DFT results

Formula  Theory  Result
Li(100) on MgCu₂(100), fit 4  r²SCAN+rVV10  ideal work of separation (W_sep) 1.91 J m⁻²; minimum atom–atom distance between film and substrate 2.45 Å; work function of the film minus that of the substrate -1.24 eV
Na(100) on VB(010)  r²SCAN+rVV10  ideal work of separation (W_sep) 1.08 J m⁻²; minimum atom–atom distance between film and substrate 2.97 Å; work function of the film minus that of the substrate -1.33 eV
La₂SiO₅(010) on SrSe(100)  r²SCAN+rVV10  ideal work of separation (W_sep) 0.635 J m⁻²; minimum atom–atom distance between film and substrate 2.41 Å; interface dipole -0.495 eV
NiSi₃P₄(102) on AlAsO₄(011̄2)  r²SCAN+rVV10  ideal work of separation (W_sep) 1.12 J m⁻²; minimum atom–atom distance between film and substrate 1.57 Å; interface dipole -1.76 eV